1. TaVCN [Pmm2, orthorhombic], under uniaxial strain of -0.75% in the [100] direction: r²SCAN volume 10 Å³/atom
2. HfZr2TiO8 [Cm, monoclinic], +1.5% (010) biaxial strain: PET-OMat-S+D3(BJ) (machine-learned potential) energy relative to the unstrained cell 5.847 meV/atom, mean in-plane stress, positive in tension 4.462 GPa
3. InBAlN3 [P21, monoclinic], under uniaxial strain of -2.4% in the [010] direction: PBEsol lattice constant a 5.351 Å, lattice constant b 4.721 Å, lattice constant c 5.352 Å, density 5.511 g/cm³, mean distance to the nearest neighbour 1.730 Å, shortest distance from B to its first shell of neighbours 1.583 Å
4. calcium ruthenium trioxide (CaRuO3) [I4/mcm, tetragonal]: WC net moment 0.1 μB/atom
5. SmScIr4 [F-43m, cubic]: PET-OMat-S (machine-learned potential) bulk modulus 198 GPa
6. PZT 50/50 (Pb2ZrTiO6) [P4/mmm, tetragonal]: mBJ (remark: doubtful) mean electron mass 0.98 m_e
7. alpha-cristobalite SiO2 [P43212], at 10 GPa: PBEsol change in volume -26.62 %
8. GaAlAs2 [Cm]: MACE-MPA-0 (machine-learned potential) volume 24 Å³/atom
9. TaNb2W3C5 [Cm, monoclinic], +2% (010) biaxial strain: MS2 density of states within about 0.4 eV of the Fermi level 0.400 states/eV per atom
10. Rh3PtNi2Al6 [P4mm, tetragonal], -0.75% (001) biaxial strain: r²SCAN density of states within about 0.4 eV of the Fermi level 0.361 states/eV per atom, energy relative to the unstrained cell 0.620 meV/atom, mean in-plane stress, positive in tension -0.854 GPa
11. TiSeTe [P63mc, hexagonal]: PBE+D3(BJ) (remark: doubtful) density of states within about 0.2 eV of the Fermi level 0.462 states/eV per atom
12. Cd2HgS3 [P3m1, trigonal]: LDA (remark: without LO-TO splitting) top optical phonon 299 cm-1
13. SrBiTe2F, 2D slab: LAK (remark: doubtful) hole mass (harmonic mean over directions) 0.350 m_e
14. ordered ReSe1.5S0.5, 2D slab, +1.5% equibiaxial in-plane strain: PBEsol (remark: doubtful) ionization energy 5.4 eV
15. VFe2Al [Fm-3m], -3% uniaxial strain along [001]: PBEsol (remark: without LO-TO splitting) top optical phonon 414 cm-1
16. Sr2CaZr3O9 [Cmmm, orthorhombic]: SevenNet-0 (machine-learned potential) volume 15 Å³/atom
17. ordered In0.5Al1.5O3 [Cm, monoclinic]: PBE mean distance from the Al site to its first shell of neighbours 1.933 Å
18. chalcopyrite-type zinc tin antimonide: r²SCAN volume 32 Å³/atom
19. HfZrTiN3 [C2/m, monoclinic]: PBE (remark: doubtful: it includes the strain energy of another functional's geometry) energy of formation -1.7 eV/atom
20. Zr2TiSnS8 [C2/m, monoclinic], +2.4% (100) biaxial strain: LDA volume 22 Å³/atom
21. W2MoC2Si [Amm2, orthorhombic]: PET-MAD-S 1.6 (machine-learned potential) volume 12 Å³/atom
22. Hf2TaMoSi4 [Pmm2, orthorhombic]: SevenNet-l3i5 (machine-learned potential) (remark: doubtful: it relaxed to a cell whose proportions differ from the given one's by over 8%) energy of formation -0.4 eV/atom
23. KCa4AsO3 [P-6m2, hexagonal]: PBE hole mass (harmonic mean over directions) 2.184 m_e
24. B4N3As [P-6m2, hexagonal]: rev-vdW-DF2 volume 11 Å³/atom